| formula | symmetry | case | theory | remark | result |
|---|---|---|---|---|---|
| β-Si<sub>3</sub>N<sub>4</sub> | - | carbon–vacancy defect pair (C<sub>N</sub>–V<sub>N</sub>), charge -1, spin 1/2, on the N site with 3 Si at a mean 1.73 Å and the N site with 3 Si at a mean 1.74 Å, about Cs symmetry, nucleus: N with 3 Si at 1.72 to 1.77 Å, 4.22 Å from the atom with the most spin, mean of 2 alike | DD-PBE0 on HSE06 geometries | - | ¹⁴N Fermi contact hyperfine constant 8.56 MHz; dipolar hyperfine coupling T of ¹⁴N (A∥ = A<sub>iso</sub> + 2T) 1.22 MHz; ¹⁴N nuclear quadrupole coupling constant -2.37 MHz; atomic spin population (Voronoi partitioning) 0.025 electrons |
| wurtzite AlN | P63mc | interstitial C, charge +3, spin 1/2, about C3v symmetry, nucleus: N with 1 C at 1.47 Å and 3 Al at 1.94 to 2.01 Å, 1.47 Å from the atom with the most spin, mean of 3 alike | HSE06 hybrid DFT | this charge is never the stable one; a lower, rearranged state exists | ¹⁴N Fermi contact hyperfine constant 8.77 MHz; dipolar hyperfine coupling T of ¹⁴N (A∥ = A<sub>iso</sub> + 2T) 4.97 MHz; ¹⁴N nuclear quadrupole coupling constant 3.42 MHz; EFG asymmetry parameter η 0.22; atomic spin population (Voronoi partitioning) 0.090 electrons; l = 0 projected spin population in the atom's PAW sphere 0.004 electrons |